DFT results

- Rh2IrGa3 intermetallic (space group P4/mmm), (100)-oriented surface, a half-occupied layer of Ga termination above Rh2Ir: r²SCAN mean in-plane tensile surface stress 2.3 N/m
- HfRu3Ga2 (space group P-3m1), (10-10) surface, ending in RuGa over HfRu: r²SCAN mean in-plane tensile surface stress 1.6 N/m